{"compound": "RbN2", "space_group": "I4/mmm", "method": "PBEsol", "remark": "without LO-TO splitting", "top optical phonon [cm⁻¹]": 1965}